crystal & symmetry & system & theory & remark & result \\
\hline
Sr$_{2}$AgPdAu$_{8}$ & P$\bar{6}$m2 & - & BEEF-vdW & doubtful: it includes the strain energy of another functional's geometry & formation energy -0.42 eV/atom \\
CaCu6O8 & Fm-3m & N substituting for O, 1 in 32 & PBEsol+U & - & density of states within about 0.4 eV of the Fermi level 0.440 states/eV per atom \\